DFT results

## SiO2(101) (α-cristobalite, 4.9 Si-H/nm²), (dimethylamino)trimethylsilane adsorbed, surface cell area 1.63 nm²
r2SCAN+rVV10 results
remark: not checked against measurements
molecular adsorption energy (negative if bound): -0.43 eV